First-principles data

[DFT (PBEsol)] P21/c monoclinic phase of ZrO2 with La dopants on 6.25% of cation sites and Nb co-dopants on 6.25%, no applied stress, one SQS realization with cell contents Zr28La2Nb2O64 (remark: not checked against measurements): one third of the trace of the optical dielectric tensor = 5.40
[DFT-LDA] HfO2 in the tetragonal P42/nmc structure with Pr replacing 6.25% of the cations, charge-balanced by vacancies on 1.56% of the O sites, no applied stress, one SQS realization with cell contents Hf30Pr2O63 (remark: not checked against measurements; the tetragonal cell is distorted, and is tetragonal only on average; the cell is held, and may deform if free): one third of the trace of the optical dielectric tensor = 5.13